DFT results

- MoF6 adsorbed on the Mo(110) surface precovered with 10.7 × 10^14 H atoms/cm², supercell area of 1.12 nm²: RPBE//rev-vdW-DF2 (remark: the same calculation in rev-vdW-DF2 missed its lab check on clean surfaces; a bond is so stretched that an adsorbate may be little more than its pieces; an adsorbed state may be short-lived; a ligand has nearly left the adsorbed molecule; it binds differently on the clean surface) change in adsorbate binding energy from the clean surface (positive = weakened, negative = strengthened) 0.80 eV
- RhCp(CO)2 adsorbed on Rh(111) precovered with 5.1 O per nm², supercell area of 1.57 nm²: r2SCAN+rVV10//rev-vdW-DF2 (remark: the same calculation in rev-vdW-DF2 missed its lab check on clean surfaces; it may split as it lands; the slab's lower magnetic state isn't used) change in adsorbate binding energy from the clean surface (positive = weakened, negative = strengthened) 0.43 eV
- Ru(cymene)(chd) adsorbed on Ru(0001) precovered with 3.8 NH per nm², 1.59 nm² cell, chd: 1,3-cyclohexadiene, cymene: p-cymene: r2SCAN+rVV10//rev-vdW-DF2 (remark: the same calculation in rev-vdW-DF2 missed its lab check on clean surfaces; it binds differently on the clean surface) change in adsorbate binding energy from the clean surface (positive = weakened, negative = strengthened) 1.01 eV